First-principles data

Q: What does HSE06@PBE give for MgGeO2 [Amm2, orthorhombic] (at 15 GPa)?
A: The calculated smallest direct gap is 1.959 eV.

Task: estimate the PBE result for TiSi2O6 [C222, orthorhombic] (-1.6% uniaxial strain along [010]).
Answer: longest distance from Ti to its first shell of neighbours 1.812 Å and mean transverse strain 0.521 %